According to r2SCAN, K(AsF6)Kr2 [Fm-3m] has a density of 3.34 g/cm³, an energy above competing phases of 44 meV/atom and a cohesive energy of 2.98 eV/atom.

According to r2SCAN, LuCrO4 [I41/amd] has a density of 6.39 g/cm³, an energy above competing phases of -16 meV/atom, a cohesive energy of 5.99 eV/atom and a states at Fermi level of 0.44 per eV per atom.

At the PBE level, YBe2F7 [Imma] shows a density of 1.49 g/cm³, an energy above competing phases of 64 meV/atom and a cohesive energy of 5.51 eV/atom.

At the r2SCAN+U+rVV10 level, MgMn3NCl5 [P21/m, monoclinic] shows a density of 3.29 g/cm³ and an energy above competing phases of 60 meV/atom.